[HSE06@PBE] 2H-AlN, (112̄0) surface, 6.2 Å film: theoretical VBM–CBM gap = 4.1 eV [measured: bulk AlN (wurtzite, P63mc): band gap 6.2 eV (298 K)]
[PET-OMAD-S (machine-learned potential)] Ta₅Sb₃As (Cm): shear modulus (VRH average) = 66.58 GPa, Young's modulus E in the Hill approximation = 167.6 GPa, highest Gamma-point phonon wavenumber of the calculated cell = 239.7 1/cm, excess enthalpy over a mechanical mixture of I4/m Ta₅As₄ and I4/m Ta₅Sb₄ = 1.817 meV/atom, Poisson's ratio νH in the Hill approximation = 0.259, vL (polycrystal) = 4.049 km/s
[PBE+D3(BJ)] SrCa₂F₆ (Immm), (110) surface, 6.5 Å film: EA = 1.3 eV
[LDA] MnS₂ (P1̄), isolated sheet, 2 layers: E_vac − E_VBM = 5.7 eV
[PBEsol] ZrN, slab model of the (101̄0) surface, about 11 Å thick, with P for the outermost N: N(E) within ~0.2 eV of EF = 0.478 states/eV per atom
[PBE] PdNiSi₂ (P2₁), (001) surface, 9.3 Å film: N(E) within ~0.2 eV of EF = 0.337 states/eV per atom
[PBEsol] open-framework Si (Si24), C substitutional (CSi) (site 3 of 3), 1 in 36: a = 3.775 Å, b = 10.58 Å, lattice parameter c = 12.53 Å, average distance from the dopant site to its 4 nearest neighbors = 1.974 Å, per-atom volume change ΔV/V0 = -3.358 %
[PBE] Au₃Mg₂Zn (P3̄m1) (remark: doubtful: it includes the strain energy of another functional's geometry): excess enthalpy over a mechanical mixture of Pm3̄m AuZn and Pm3̄m AuMg = -5.157 meV/atom
[PBEsol] Ru₂FeSn (Fm3̄m), (110) surface, 6.5 Å film: ⟨dNN⟩ = 2.584 Å, film thickness measured between the outermost atomic centers = 4.903 Å, minimum distance between any two atoms = 2.539 Å
[PBE+D3(BJ)] chalcopyrite CuGaSe₂ (I4̄2d), (110) surface, 5.9 Å film (remark: doubtful: it includes the strain energy of another functional's geometry): γ_surf = 0.6 J m⁻²
[PBE] GaAlSb₂ (R3m), neutral Ga on the Sb site (GaSb) (next to 3 Al and 1 Ga), 28-atom cell: total spin magnetic moment of the cell = 0.048 Bohr magnetons, maximum local spin moment = 0.005 Bohr magnetons
[PBE] InAlN₂ (Cm), Cd-for-Al substitution (CdAl) (site 3 of 3), 16.7% Cd: a = 11.15 Å, b = 3.369 Å, lattice parameter c = 9.560 Å, average distance from the dopant site to its 4 nearest neighbors = 2.249 Å, per-atom volume change ΔV/V0 = 3.583 %
[RPBE] Li₅Mg (P6̄2m) (remark: doubtful: it includes the strain energy of another functional's geometry): heat of formation = 0.0 eV/atom
[r2SCAN] MnP-type CrP (Pnma), (001) surface, 8.8 Å film (remark: doubtful): theoretical VBM–CBM gap = 0.0 eV
[LDA] KIF4 (Fmmm), Se substituting for I, 1 in 4: total spin magnetic moment of the cell = 1 Bohr magnetons, maximum local spin moment = 0.648 Bohr magnetons
[LDA] Ge₂Si (C2/m): theoretical minimum vertical band gap = 0.879 eV